Calculated properties

| compound | space group | theory | mean atomic volume [A^3/atom] |
|---|---|---|---|
| TaWCN | P3m1 | DFT-r2SCAN | 10.7 |